DFT results

## L12 TaAl3
PBE results
cell parameter a: 3.999 angstrom

## MgSiN2 [No. 156]
PBEsol results
cell parameter a: 3.086 angstrom
c-axis length: 5.272 angstrom
crystal density: 3.071 g/cm^3
average nearest-neighbor distance: 1.785 angstrom
shortest interatomic distance: 1.641 angstrom
experimental value: MgSiN2 (Pna21): density = 3140 kg/m³, or 3.14 g/cm³ (ceramic, 300 K)